DFT results

H diffusing in amorphous SiO₂ by the P-Si(IV)-O pathway with one O replaced by P (model E, around site no. 31, θ(Si-O-Si) = 120° and 120°) / HSE06 (VASP, on a learned potential's structure) / migration barrier 2.51 eV
nitrogen diffusing along Si(I)–Si(I)–O at the interface of (111) silicon with SiO₂ (model B, entry 25 with Si–Si bond length of 2.36 Å and Si–O–Si bond angle of 134°) / PET-MAD (a learned potential) / migration barrier 5.48 eV
S hopping along Si³⁺-O-Si³⁺ at a Si(110)/SiO2 interface, model A (across 29: Si-O-Si 150°) / HSE06 / migration barrier 0.56 eV
Ge migration along O-C-O (C substituting for Si⁴⁺) at the Si(110)/SiO₂ interface under +4.0% strain (model B, around site 12, Si-O-Si angles 132° and 135°) / HSE06 / migration barrier 3.34 eV
boron diffusion step along Si(2+)-O-Ge, where Si(4+) is replaced by Ge, at the SiO₂-on-Si(001) interface with -1.2% applied strain (model B, across 21, Si-O-Si angle 150 degrees) / HSE06 (VASP, on relaxed structures, arrangements: 3, test path: True) / migration barrier 0 eV
fluorine diffusion via Si⁰–Si²⁺–O in Si(001)/SiO₂ interface model A (entry 22, d(Si–Si) = 2.38 Å, ∠Si–O–Si = 139°) with charge q = -1 / HSE06 (CP2K, on relaxed structures, auxiliary basis: admm-tz2p, mesh: 1, test path: True) / migration barrier 0 eV
boron migrating across linkage 22 (Si²⁺-O-Si⁴⁺, bond angle of 151 degrees) at the interface between Si(001) and SiO₂ (model B, system charge +1) / HSE06 (CP2K, on a learned potential's structure) / migration barrier 1.97 eV
interfacial Si hop in Si(001)/SiO₂ at ε = -0.1% (model B, path O-Si⁴⁺-O around site 1, θ(Si-O-Si) = 123°, 150°) / r2SCAN (VASP, relaxed, arrangements: 3, force limit: 0.035, mesh: 1, test path: True) / migration barrier 0.37 eV
O hopping along O-Ge(for Si⁴⁺)-O in amorphous SiO2, model A (around 49: Si-O-Si 131° and 146°) at -2.2% strain / HSE06 / migration barrier 2.12 eV
P hopping along Si⁰-Si²⁺-O at a Si(110)/SiO2 interface, model E (entry 30: Si-Si 2.35 Å, Si-O-Si 138°) at -0.5% strain / r2SCAN (VASP, on a learned potential's structure) / migration barrier 0.62 eV
O–Si⁴⁺–O migration pathway of selenium around site 21 at the interface between Si(001) and SiO₂ (model A, Si–O–Si angles of 144° and 139°) / r2SCAN (VASP, on a learned potential's structure) / migration barrier 0.3 eV
Ge moving from one O to the next past their shared Si⁴⁺ in model A of non-crystalline SiO₂ (around site 79, with Si-O-Si angles of 137° and 138°) / HSE06 (VASP, on relaxed structures, arrangements: 3, force limit: 0.02, test path: True) / migration barrier 1.49 eV